First-principles data

Crystal; Case; Theory; Remark; Result
O vacancy with added 2 H near the interface of SiO2 on relaxed Si0.5Ge0.5(001); a-SiO2 side of interface 1, d = 0.0 Å; HSE; "one site in one model; not checked against measurements"; passivation reaction energy relative to H2 molecules, with the Fermi level at Si0.5Ge0.5 midgap (negative if exothermic) 0.05 eV
an As vacancy with added 2 H near the interface of Al2O3 on As-terminated In0.5Ga0.5As(001); 1.1 Å into the In0.5Ga0.5As from interface 1, the upper As-terminated (001) face of In0.5Ga0.5As against Al2O3; HISS; "one site in one model; not checked against measurements"; passivation reaction energy relative to H2 molecules, with the Fermi level at In0.5Ga0.5As midgap (negative if exothermic) -0.63 eV
substitutional C on an O site with added H near the amorphous HfO2/amorphous InGaZnO4 interface; a-InGaZnO4 side of interface 1, d = 6.7 Å; HSE; "one site in one model; includes a wider rearrangement of the stack; an unsure charge correction; the passivant doesn't stay bonded at the defect; a nearby site is lower; a lower state of another sort isn't counted; not checked against measurements"; passivation energy with respect to molecular H2 for E_F at midgap of amorphous InGaZnO4 (exothermic < 0) -0.79 eV
complex of one oxygen vacancy and 2 hydrogen atoms near the a-La2O3/a-SiO2 interface; a-La2O3 side of interface 1, d = 0.5 Å; HISS; "one site in one model; a nearby site is lower; a lower state of another sort isn't counted; includes a wider rearrangement of the stack; a lower structure may be missing; the passivant doesn't stay bonded at the defect; an unsure charge correction; not checked against measurements"; passivation energy with respect to molecular H2 for E_F at midgap of amorphous La2O3 (exothermic < 0) -2.13 eV
near-interface N vacancy with incorporated H in the Si2N2O/Si(001) stack; 0.2 Å from interface 1 on the Si side; r²SCAN; "one site in one model; the defect moves or rebonds away from this site; includes a wider rearrangement of the stack; not checked against measurements"; passivation energy relative to H2 molecules (negative if exothermic) with the Fermi level at Si midgap -0.86 eV
W on Ga's site with added H near the interface of amorphous Al2O3 on β-Ga2O3(-201); 2.3 Å into the β-Ga2O3 from interface 1; r²SCAN; "one site in one model; the passivant doesn't stay bonded at the defect; its depth differs with its charge; not checked against measurements"; passivation reaction energy (negative if exothermic) exchanging atoms with H2 molecules (Fermi level at mid-gap of β-Ga2O3) -0.60 eV
H-containing B_Si complex near the interface of HfO2/SiO2 on Si0.75Ge0.25(001) coherently strained to Si; Si0.75Ge0.25 side, 7.3 Å from interface 1, i.e. the upper (001) face of Si0.75Ge0.25 meeting SiO2; r²SCAN; "one site in one model; not checked against measurements"; passivation reaction energy relative to H2 molecules, with the Fermi level at Si0.75Ge0.25 midgap (negative if exothermic) 0.67 eV
O vacancy with added H near the interface of SiO2 on the polar faces of 4H-SiC; in a-SiO2 2.6 Å from interface 1, the Si-face 4H-SiC(0001)/a-SiO2 interface; HSE; "one site in one model; the passivant doesn't stay bonded at the defect; not checked against measurements"; passivation energy E_pass vs. H2 molecules at E_F = E_v + E_g/2 of 4H-SiC (exothermic if negative) 0.03 eV
H-decorated O vacancy near the Al2O3 interface on the As-terminated GaAs(001) surface; 1.8 Å into amorphous Al2O3 from interface 1, the upper As-terminated GaAs(001) face against Al2O3; HISS; "one site in one model; not checked against measurements"; passivation reaction energy relative to H2 molecules, with the Fermi level at GaAs midgap (negative if exothermic) -0.10 eV
B_Si–H complex near the Si(001)/Si4O5N2 interface; 1.1 Å from interface 1 on the Si side; HSE; "one site in one model; not checked against measurements"; passivation energy relative to H2 molecules (negative if exothermic) with the Fermi level at Si midgap -0.96 eV
an O vacancy with added H near the interface of amorphous HfO2 on amorphous InGaZn4O7; 0.6 Å into the amorphous InGaZn4O7 from interface 1; r²SCAN; "one site in one model; the defect moves or rebonds away from this site; a lower state of another sort isn't counted; a lower structure may be missing; the passivant doesn't stay bonded at the defect; a nearby site is lower; includes a wider rearrangement of the stack; its depth differs with its charge; not checked against measurements"; passivation energy with respect to molecular H2 for E_F at midgap of amorphous InGaZn4O7 (exothermic < 0) -2.10 eV